Simulation summary

With DFT (PBEsol), we obtain for Co2Cu5Ni5 (space group C2/m) a volume per atom of 10.8 Å3/atom.